The (701) surface of Cu (space group Fm-3m) (unreconstructed, vicinal to (100)) was studied in r²SCAN+rVV10 on rescaled PBEsol geometries (remark: not checked against measurements), where its work function equals 4.52 eV. In the lab, Cu (fcc, Fm-3m) shows a work function of 4.65 eV (polycrystal, photoelectric). The (332) surface of Al3Sc (L12 structure, unreconstructed, vicinal to (111), second lowest-energy edge termination in PBEsol at midway chemical potentials, whose least coordinated atom is Sc with 7 neighbours, with 0.33 more Sc atoms per period than the crystal and its terraces would have) was studied in RPBE on rescaled PBEsol geometries (remark: not checked against measurements), where its work function equals 3.95 eV. The (102) surface of Rh2Si (space group Pnma) (outer planes as cut: Rh/Rh/Rh/Rh at depths of 0.0/0.5/0.9/1.1 Å, axes: 5.5 × 3.9 × 7.4 Å) was studied in r²SCAN+rVV10//rev-vdW-DF2 (remark: not checked against measurements), where its work function equals 4.67 eV. The (112) surface of NbAl3 (space group I4/mmm) (axes: 3.8 × 3.8 × 8.6 Å) was studied in rev-vdW-DF2 (remark: not checked against measurements), where its work function equals 4.45 eV. Within rev-vdW-DF2, a zirconium disilicide(010) slab (space group Cmcm) (outer planes as cut: Si/Si/Zr/Si2 at depths of 0.0/1.6/2.3/4.5 Å, axes: 3.7 × 14.8 × 3.7 Å) (remark: not checked against measurements) is found to have a work function of 5.27 eV. Experimentally, ZrSi2 (Cmcm) has a work function of 4.1 eV. a molybdenum disilicide(530) slab (C11b structure, unreconstructed, vicinal to (110)) was studied in DFT (PBEsol) (remark: not checked against measurements), where its work function equals 4.53 eV. Within LDA on rescaled PBEsol geometries, a nickel disilicide(221) slab (fluorite structure, unreconstructed, terrace ending in a whole Si-Ni-Si layer, vicinal to (111), second lowest-energy edge termination in PBEsol at midway chemical potentials, whose least coordinated atom is Ni with 4 neighbours, with 1 fewer Si atom per period than the crystal and its terraces would have) (remark: not checked against measurements) is found to have a work function of 4.89 eV. The (3 -1 1) surface of TiN (space group Fm-3m) (unreconstructed, vicinal to (100), lowest-energy edge termination in PBEsol at midway chemical potentials, whose least coordinated atom is N with 3 neighbours, with 0.5 more N atoms per period than the crystal and its terraces would have) was studied in r²SCAN+rVV10 on rescaled PBEsol geometries (remark: not checked against measurements), where its work function equals 4.51 eV. a PdAl(110) slab (space group P2$_1$3) (outer planes as cut: AlPd/Pd/Pd/AlPd at depths of 0.0/0.7/1.0/1.7 Å) was studied in optB88-vdW//rev-vdW-DF2 (remark: not checked against measurements), where its work function equals 4.70 eV. Within RPBE, the cobalt (10$\bar{1}$0) surface is found to have a work function of 4.54 eV. The (010) surface of TiSi (space group Pnma) (axes: 6.5 × 3.6 × 5.0 Å) was studied in r²SCAN+rVV10//rev-vdW-DF2 (remark: not checked against measurements), where its work function equals 4.04 eV. a tantalum disilicide(10$\bar{1}$0) slab (space group P6$_4$22) (outer planes as cut: Si2/Ta/Si2/Si at depths of 0.0/0.7/1.3/2.0 Å) was studied in RPBE//rev-vdW-DF2 (remark: not checked against measurements), where its work function equals 4.55 eV. In experiments on TaSi2 (P6222), the work function is 4.71 eV (298 K).